Calculated properties

Q: What does DFT (r2SCAN) give for Sc3S2 in R-3m (-3% biaxial strain in the (10-10) plane)?
A: The atomic volume is 18.9 Å³ per atom.

Q: What does hybrid DFT (HSE06) give for Pd₅Cu₄ in I4/mmm, no. 139 (biaxially strained by -1% in the (100) plane)?
A: The atomic volume is 13.6 Å³ per atom.